Simulation summary

gas-phase dissociation Al(vinyl)Cl → Al(vinyl) + Cl | B2GP-PLYP-D3(BJ)//ωB97X-D3(BJ) (remark: not checked against measurements) | bond dissociation energy at 0 K: 3.58 eV
reaction of adsorbed IrCl3 with adsorbed SiI3 to give adsorbed IrCl2 and SiClI3 on silicon-terminated IrSi(011) (lattice constants b < a < c) | harmonic transition-state theory on r²SCAN+rVV10//rev-vdW-DF2 (remark: the same calculation in rev-vdW-DF2 missed its lab check on barriers; a bond is so stretched that an adsorbate may be little more than its pieces; a lower path, on which other bonds change too, may exist; the barrier may be far too high, as the path may not begin at the reactant's lowest pose; further bonds break past the saddle) | log10 of the forward rate constant in s⁻¹ (200 °C, per site at unit coverages): -1.9 | log10 of the forward rate constant in s⁻¹ (300 °C, per site at unit coverages): 0.7 | log10 of the forward rate constant in s⁻¹ (400 °C, per site at unit coverages): 2.5
(111) intrinsic stacking fault in a zinc-blende Cd0.75Mg0.25Te random alloy, in the absence of segregation | PBEsol on r²SCAN geometries (remark: the same calculation in r2SCAN missed its lab check) | fault energy: 7.1 mJ/m²
otherwise clean Si(001)-2×1 with in-plane strain ε∥ = −3.0%, reaction SiH2Cl* → SiH2* + Cl* (decomposition of an adsorbed fragment; the group's Cl moves to a surface Si atom that is three or more bonds from its site, and its Si atom bonds to a surface Si atom that is two bonds from its site) at the two atoms of one dimer (Si-SiH2Cl and Si-Cl), 2.22 nm² surface cell | RPBE//r²SCAN+rVV10 (remark: not checked against measurements; a state with two lone dangling bonds may have a lower, spin-polarized form) | reaction energy: -0.19 eV
a-SiO2 (4.1 OH/nm²), band of the antisymmetric Si-Cl stretch of Cl bonded to Si (mixed with the skeletal bend at Si bonded to C, two Cl and O; one mode per cell) at the reacting site after the step O-H* + Si(nPr)Cl3 → O-Si(nPr)Cl2* + HCl, cell area 1.5 nm² | rev-vdW-DF2 (remark: one small patch, and a learned potential made the glass; the product may have lower forms) | mean length of the stretching bonds: 2.071 Å
OSG network (SiCOH) of composition Si30C10O55H30 with a third as many CH3 groups as silicon atoms, reaction Si-O + HF → Si-F + H-O of one molecule with one Si-O bond, site selected as typical, Si–O distance 1.61 Å, first shell of 4 O for the attacked Si and 2 Si for the leaving O, Si–O–Si = 132° | r²SCAN on r²SCAN+rVV10 geometries (remark: the same calculation in r2SCAN+rVV10 missed its lab check on reaction energies; the glass is a bond-switching model) | reaction energy (from the free gas and the empty glass, negative if favourable): 0.29 eV
interface-adjacent O vacancy in the SiO2/4H-SiC(11-20) heterostructure, 4.9 Å into the amorphous SiO2 from interface 1, at a site bonded to 2 Si, Fermi level at the VBM of 4H-SiC, against O2 molecules | r²SCAN (remark: one site in one model; not converged with the cell's size; not checked against measurements) | formation energy (charge +2): 3.60 eV
SiBr3I adsorbed on Si-terminated TaSi2(10-12) | r²SCAN+rVV10//rev-vdW-DF2 (remark: the same calculation in rev-vdW-DF2 missed its lab check) | adsorption energy (negative if bound): -0.56 eV | formation energy (against HBr(g), SiH4(g), HI(g) and H2(g)): -3.58 eV
In-Ga-Zn oxide (amorphous, 2:2:1 metal atomic ratio), O atom (bonded to 1 In and 2 Zn; 2.84 Å from the defect) at interstitial H (charge -1; as H on metal; nearest metals In at 1.8 Å, In at 2.1 Å, Ga at 3.3 Å, Zn at 3.4 Å and In at 3.6 Å) | LAK on r²SCAN geometries (remark: such values missed their lab check; a learned potential made the glass; usually not the lowest form at this charge) | quadrupole coupling C_Q of ¹⁷O: 4.19 MHz
Mo interstitial in a-SiOCN with 11% H, lowest-energy site per supercell, averaged over supercells | DD-PBE0 on r²SCAN geometries (remark: not checked against measurements; the glass is a bond-switching model; this method may prefer other sites) | transition level above valence band (+3/+2): 1.20 eV | transition level above valence band (+2/+1): 2.62 eV
In-Ga-Zn oxide (amorphous, 5:1:6 metal atomic ratio), O atom (bonded to 1 In and 3 Zn; 2.62 Å from the defect) at an O vacancy holding two H (charge 0; as two H on metals; the missing O was bonded to 2 In and 1 Ga; nearest metals Ga at 1.8 Å, In at 2.1 Å, Zn at 3.0 Å, In at 3.2 Å and Zn at 3.4 Å) | r²SCAN (remark: such values missed their lab check; a learned potential made the glass; includes a lasting rearrangement of the glass) | quadrupole coupling C_Q of ¹⁷O: -3.23 MHz | field-gradient asymmetry η: 0.62
the reaction MoO2(C2H4)Br* → MoO2Br* + C2H4* on Mo(110) | rev-vdW-DF2 (remark: this method puts whole depositions too far uphill) | reaction energy (each species adsorbed separately): -0.15 eV